Calculated properties

| compound | symmetry | system | theory | remark | result |
|---|---|---|---|---|---|
| GeSi10N12 | #217 | - | hybrid DFT (HSE06) | - | computed band gap 5.19 eV |
| La3Ge2N6 | #139 | - | DFT (r2SCAN) | - | volume 14.0 Å³/atom |
| spinel MgRh2O4 | - | - | r2SCAN+rVV10 | - | net magnetic moment 0.00 μB/atom |
| LaAl2 | #191 | - | DFT (r2SCAN) | - | volume 25.7 Å³/atom |
| C11b HfPd2 | - | (001) slab | RPBE | - | adsorption energy of H by RPBE -0.17 eV; adsorption energy of CO by RPBE -0.78 eV; adsorption energy of H less that of CO by RPBE 0.61 eV |
| PbMg2I6 | #164 | - | r2SCAN+rVV10 | - | formation energy -1.04 eV/atom |
| face-centered cubic Ag | - | - | DFT (r2SCAN) | - | formation energy 0.00 eV/atom |
| LaNi | #63 | - | DFT (PBE) | - | volume 23.1 Å³/atom |
| LuAgGe | #189 | (11-21) slab | RPBE | - | barrier to splitting gaseous NH3 in RPBE 0.14 eV; barrier to splitting adsorbed NH3 in RPBE 1.12 eV; transition-state energy for splitting NH3 in RPBE 0.14 eV; adsorption energy of whole NH3 in RPBE -0.98 eV; energy of NH3's fragments side by side in RPBE -1.62 eV |
| Si: the Si(001) surface with 1 P and 2 H added, and 2 Si removed, structure 6c5f7c | - | - | Our DFT code (PBEsol) | - | energy from the start -0.28 eV |
| Y2TeS2 | #15 | - | r2SCAN+rVV10 | - | density 4.36 g/cm³; energy above competing phases 55 meV/atom; cohesive energy 5.59 eV/atom |
| AgNbTe2 | #186 | - | r2SCAN+rVV10 | - | density 7.63 g/cm³; cohesive energy 4.05 eV/atom |
| TlCuThSe3 | Cmcm | - | r2SCAN+rVV10 | - | net magnetic moment 0.00 μB/atom |
| BP doped to 10^20.35 cm⁻³ with beryllium, grown at 1100 °C in 10^−1 bar of hydrogen with the anion chemical potential a fraction 0.5 of the way from the anion-poor to the anion-rich limit, and subsequently annealed at 700 °C | - | - | VASP (PBEsol with hybrid band edges) | in holes, at the solubility limit | log10 of the doping limit per cm³ 18.64 |
| 1T-ZrS2 | - | - | r2SCAN+rVV10 | - | computed least direct gap 1.80 eV |
| ThIr2Si2 | P4/nmm | - | DFT (r2SCAN) | - | net magnetic moment 0.00 μB/atom |